Simulation summary

r2SCAN+rVV10 run on pristine InP(110), surface In atom (bonded to 3 P, and to C of the adsorbate; level with the adsorbate-free surface's top heavy atom) beside the adsorbed product of the step ZnEt2 → ZnEt* + Et*, adsorption density 0.68 nm⁻² (remark: the product may have lower forms) finished: smallest bonded In–P distance = 2.55 Å, maximum In–P bond length = 2.70 Å, In–C bond length to the adsorbate = 2.19 Å